crystal	system	method	remark	formation energy at the most stable site (charge +1) [eV]	formation energy at the most stable site (charge -1, counting only the hydride at -1) [eV]
interstitial H in amorphous InGaZnO4 of low density (4.75 g/cm³)	168-atom sample no. 7, Fermi level at the conduction band minimum, against ½H2	HSE06 (relaxed in HSE06)	a learned potential made the glass; not checked against measurements	-1.01	0.20